When Mg on the Sc site (14-fold site) in Sc-Pd compound Sc2Pd (space group No. 227) (on 1 of 16 sublattice sites) is calculated with HSE06 (remark: doubtful: it includes the strain energy of another functional's geometry), the substitution energy E_sub is 0.4 eV.
When Ga on the Si site in Cs2SiH6 (space group No. 225) (on 1 of 8 sublattice sites) is calculated with HLE17, the total spin magnetic moment of the cell is 0.999 Bohr magnetons and the maximum local spin moment is 0.089 Bohr magnetons.
We ran HISS on the (100) surface plane of NaBTiO4 (space group No. 82) (t_film = 4.9 Å) (remark: doubtful: it includes the strain energy of another functional's geometry) and found that its surface energy is 0.5 J/m2.
When a neutral missing Ni atom (next to 4 Co, 2 Fe, 4 Ni and 2 Pd) in Fe-Co-Pd-Ni compound FeCo2PdNi4 (space group No. 115) (relative to the pure elements, supercell of 32 atoms) is calculated with BEEF-vdW (remark: doubtful: it includes the strain energy of another functional's geometry), the defect formation enthalpy ΔHf is 1.4 eV.
We ran r²SCAN+rVV10 on the (010) surface plane of palladium nickel telluride Pd2NiTe2 (space group No. 72) (t_film = 16.9 Å) and found that its surface energy is 0.4 J/m2.
When the (10-11) surface of Au2Sn3 (space group R-3c) (11.7 Å film) is calculated with HSEsol+SOC (remark: doubtful: it includes the strain energy of another functional's geometry), the surface energy is 0.6 J/m2.
When Ge on the In site (site 2 of 2) in indium aluminum arsenide InAl2As3 (space group No. 1) (on 1 of 4 sublattice sites) is calculated with r²SCAN, the unit cell dimension a is 4.083 Å, the b-axis length is 7.159 Å, the c lattice constant is 10.82 Å, the ⟨d⟩ from the doped site to its 4 NNs is 2.530 Å and the atomic volume change ΔΩ/Ω0 is -1.047 %.
When the calcium rhodium gallium germanide CaRh2GaGe (space group No. 107) is calculated with r²SCAN+SOC, the density of states N(E) averaged over approximately EF ± 0.2 eV is 0.401 states/eV per atom.